Calculated properties

| Compound | Case | Theory | Remark | Result |
|---|---|---|---|---|
| Au(100) surface carrying 3.0 adsorbed bromine atoms per nm², with no termination before adsorption | reaction HBr(g) → Br(surface) + 1/2 H2(g), cell area 1.34 nm² | RPBE//r2SCAN+rVV10 | r2SCAN+rVV10 missed its lab check | average reaction energy from zero to this coverage -0.29 eV |
| amorphous HfO2 with 6.7 OH per nm², after replacing 1.7 OH per nm² by F | reaction OH(surface) + HF(g) → F(surface) + H2O(g), 1.20 nm² cell | RPBE//r2SCAN+rVV10 | not checked against measurements; one patch of a glass that a learned potential made | average reaction energy from zero to this coverage -0.69 eV; mean energy of reaction for raising the coverage from 0.8 per nm² to this value -0.59 eV |
| Cu(110) surface carrying 11.2 adsorbed sulfur atoms per nm², with no termination before adsorption | reaction H2S(g) → S(surface) + H2(g), cell area 0.72 nm² | rev-vdW-DF2//r2SCAN+rVV10 | r2SCAN+rVV10 missed its lab check; a rebuilt layer, which a real surface needn't reach | average reaction energy from zero to this coverage -0.99 eV |
| Cl adsorbed on clean Si(100)-p(2×2) with tilted dimers, 10.2 atoms/nm² | reaction 1/2 Cl2(g) → Cl(surface), cell area 1.18 nm² | r2SCAN+rVV10 | this method missed its lab check on metals; a rebuilt layer, which a real surface needn't reach | average reaction energy from zero to this coverage -2.38 eV; mean energy of reaction for raising the coverage from 8.5 per nm² to this value -1.92 eV |
| OH-covered bixbyite-type In₂O₃(111) with 3.4 nm⁻² bridge-bonded OH, after one-for-one Cl-for-OH exchange of 3.4 OH nm⁻² | reaction OH(surface) + 1/2 Cl2(g) → Cl(surface) + 1/2 O2(g) + 1/2 H2(g), cell area 1.78 nm² | r2SCAN+rVV10 | not checked against measurements | average reaction energy from zero to this coverage 0.81 eV |
| initially bare amorphous Al₂O₃ slab with 7.2 O/nm² removed and 2 F added in place of each | reaction O(surface) + F2(g) → 2 F(surface) + 1/2 O2(g), cell area 1.11 nm² | r2SCAN+rVV10 | not checked against measurements; a rebuilt layer, which a real surface needn't reach; one patch of a glass that a learned potential made; the slab may be too thin | average reaction energy from zero to this coverage -5.17 eV |
| Ir(111) surface carrying 5.2 adsorbed fluorine atoms per nm², with no termination before adsorption | reaction 1/2 F2(g) → F(surface), cell area 0.76 nm² | RPBE//r2SCAN+rVV10 | r2SCAN+rVV10 missed its lab check | average reaction energy from zero to this coverage -2.12 eV; mean energy of reaction for raising the coverage from 3.9 per nm² to this value -2.07 eV |
| initially bare Ge(100), with buckled dimers (p(2×2)), after adsorbing 1.6 H per nm² | reaction H(g) → H(surface), 1.28 nm² cell | HSE06//r2SCAN+rVV10 | r2SCAN+rVV10 missed its lab check on metals | average reaction energy from zero to this coverage -2.87 eV |
| Ru(0001) surface carrying 7.9 adsorbed bromine atoms per nm², with no termination before adsorption | reaction HBr(g) → Br(surface) + 1/2 H2(g), cell area 0.76 nm² | RPBE//r2SCAN+rVV10 | r2SCAN+rVV10 missed its lab check | average reaction energy from zero to this coverage -0.91 eV |
| initially clean bixbyite Y₂O₃(111) with 0.5 O atoms per nm² each replaced by 2 Cl | reaction O(surface) + Cl2(g) → 2 Cl(surface) + 1/2 O2(g), cell area 1.94 nm² | rev-vdW-DF2//r2SCAN+rVV10 | not checked against measurements | average reaction energy from zero to this coverage -2.85 eV |
| RuAl(110) slab, initially bare, with N surface coverage of 4.0 atoms per square nanometre | reaction N(g) → N(surface), cell area 1.00 nm² | rev-vdW-DF2//r2SCAN+rVV10 | r2SCAN+rVV10 missed its lab check; r2SCAN+rVV10's magnetism here may be an artefact | average reaction energy from zero to this coverage -5.94 eV |
| Pt(111) surface carrying 15.0 adsorbed bromine atoms per nm², with no termination before adsorption | reaction Br(g) → Br(surface), cell area 0.80 nm² | RPBE//r2SCAN+rVV10 | r2SCAN+rVV10 missed its lab check; a rebuilt layer, which a real surface needn't reach; r2SCAN+rVV10's magnetism here may be an artefact | average reaction energy from zero to this coverage -1.56 eV |
| initially bare CoSi2(111), ending in a Si-Co-Si trilayer, after adsorbing 16.4 F per nm² | reaction 1/2 F2(g) → F(surface), cell area 1.10 nm² | rev-vdW-DF2//r2SCAN+rVV10 | not checked against measurements; a rebuilt layer, which a real surface needn't reach; r2SCAN+rVV10's magnetism here may be an artefact | average reaction energy from zero to this coverage -3.92 eV; mean energy of reaction for raising the coverage from 12.8 per nm² to this value -3.63 eV |
| Mo(110) surface carrying 4.8 adsorbed sulfur atoms per nm², with no termination before adsorption | reaction H2S(g) → S(surface) + H2(g), cell area 0.84 nm² | RPBE//r2SCAN+rVV10 | r2SCAN+rVV10 missed its lab check | average reaction energy from zero to this coverage -2.53 eV |
| Al(111) surface carrying 29.0 adsorbed fluorine atoms per nm², with no termination before adsorption | reaction F(g) → F(surface), cell area 0.83 nm² | r2SCAN+rVV10 | this method missed its lab check; a rebuilt layer, which a real surface needn't reach | average reaction energy from zero to this coverage -5.82 eV |
| rearranged form of bare β-Si3N4(0001), after replacing 2 N by 3 O at 2.7 places per nm² | reaction 2 N(surface) + 3 H2O(g) → 3 O(surface) + 2 NH3(g), 1.50 nm² cell | rev-vdW-DF2//r2SCAN+rVV10 | not checked against measurements; a rebuilt layer, which a real surface needn't reach; its edge-sharing tetrahedra may be unusually reactive | average reaction energy from zero to this coverage -5.13 eV; mean energy of reaction for raising the coverage from 2.0 per nm² to this value -4.80 eV |
| rearranged form of bare C54-TiSi2(001), after adsorbing 11.5 Cl per nm² | reaction Cl(g) → Cl(surface), cell area 1.57 nm² | r2SCAN+rVV10 | not checked against measurements; a rebuilt layer, which a real surface needn't reach | average reaction energy from zero to this coverage -3.55 eV |
| AlN(10-10), with one OH on each top Al and one H on each top N, after adsorbing 4.3 HF per nm² | reaction HF(g) → HF(surface, split or whole), cell area 0.93 nm² | rev-vdW-DF2//r2SCAN+rVV10 | not checked against measurements; a rebuilt layer, which a real surface needn't reach; the starting surface has a lower form | average reaction energy from zero to this coverage -2.19 eV; mean energy of reaction for raising the coverage from 2.2 per nm² to this value -2.36 eV |
| rearranged surface-fluorinated m-ZrO₂(-111) slab bearing F, with a further 2 F substituted for each of 3.0 O atoms per nm² | reaction O(surface) + F2(g) → 2 F(surface) + 1/2 O2(g), cell area 1.33 nm² | HSE06//r2SCAN+rVV10 | not checked against measurements; a rebuilt layer, which a real surface needn't reach | average reaction energy from zero to this coverage -4.33 eV |
| α-quartz SiO2(0001) with 9.7 geminal silanols per nm², after replacing 3.5 OH per nm² by Cl | reaction OH(surface) + 1/2 Cl2(g) → Cl(surface) + 1/2 O2(g) + 1/2 H2(g), 1.44 nm² cell | HSE06//r2SCAN+rVV10 | not checked against measurements | average reaction energy from zero to this coverage 2.12 eV |
| HCl-adsorbed anatase TiO₂(101) (3.4 HCl/nm², initially bare) | reaction HCl(g) → HCl(surface, split or whole), cell area 1.16 nm² | RPBE//r2SCAN+rVV10 | not checked against measurements | average reaction energy from zero to this coverage -0.47 eV; mean energy of reaction for raising the coverage from 2.6 per nm² to this value -0.50 eV |
| rearranged form of bare β-Ga2O3(010), after replacing 0.7 O per nm² by S | reaction O(surface) + H2S(g) → S(surface) + H2O(g), cell area 1.37 nm² | r2SCAN+rVV10 | not checked against measurements | average reaction energy from zero to this coverage -1.32 eV |
| hydroxylated MgO(111), with 13.1 bridging OH per nm², after adsorbing 8.7 HF per nm² | reaction HF(g) → HF(surface, split or whole), 0.92 nm² cell | HSE06//r2SCAN+rVV10 | not checked against measurements; a rebuilt layer, which a real surface needn't reach | average reaction energy from zero to this coverage -1.37 eV; mean energy of reaction for raising the coverage from 6.6 per nm² to this value -1.38 eV |
| InP(110) slab, initially bare, with Cl surface coverage of 4.1 atoms per square nanometre | reaction 1/2 Cl2(g) → Cl(surface), cell area 1.47 nm² | RPBE//r2SCAN+rVV10 | r2SCAN+rVV10 missed its lab check on metals; a rebuilt layer, which a real surface needn't reach | average reaction energy from zero to this coverage -1.58 eV; mean energy of reaction for raising the coverage from 2.7 per nm² to this value -1.86 eV |
| 4H-SiC(0001), with one H on each top Si atom, after adsorbing 2.0 H per nm² | reaction H(g) → H(surface), cell area 0.98 nm² | rev-vdW-DF2//r2SCAN+rVV10 | r2SCAN+rVV10 missed its lab check on metals; a rebuilt layer, which a real surface needn't reach; on the hexagonally stacked one of this polytype's two terraces | average reaction energy from zero to this coverage -1.76 eV |
| initially clean wurtzite ZnO(10-10) surface after adsorption of 8.9 HBr molecules per nm² | reaction HBr(g) → HBr(surface, split or whole), cell area 1.34 nm² | r2SCAN+rVV10 | not checked against measurements; a rebuilt layer, which a real surface needn't reach | average reaction energy from zero to this coverage -1.86 eV; mean energy of reaction for raising the coverage from 6.0 per nm² to this value -1.21 eV |
| formerly bare NiO(100) after exchanging 0.7 O per nm² for Cl at 2 Cl per O | reaction O(surface) + 2 HCl(g) → 2 Cl(surface) + H2O(g), cell area 1.38 nm² | RPBE//r2SCAN+rVV10 | not checked against measurements | average reaction energy from zero to this coverage -0.92 eV |
| H/diamond(100), coverage 19.8 H nm⁻², adsorbed on the clean 2×1 reconstruction with symmetric dimers | reaction H(g) → H(surface), cell area 1.01 nm² | HSE06//r2SCAN+rVV10 | r2SCAN+rVV10 missed its lab check on metals; a rebuilt layer, which a real surface needn't reach; r2SCAN+rVV10's magnetism here may be an artefact | average reaction energy from zero to this coverage -3.86 eV |